First-principles data

Ga2PAs (P3m1) | r2SCAN | lattice constant a 3.917 angstrom | cell parameter along the c axis 6.463 angstrom | ρ 4.745 g cm⁻³ | mean nearest-neighbour distance 2.388 angstrom
Ti2Co (I4/mcm, no. 140) | r2SCAN | lattice constant a 5.841 angstrom | cell parameter along the c axis 5.178 angstrom | ρ 5.816 g cm⁻³ | mean nearest-neighbour distance 2.515 angstrom | average bond length from Ti to its 15 closest atoms 2.939 angstrom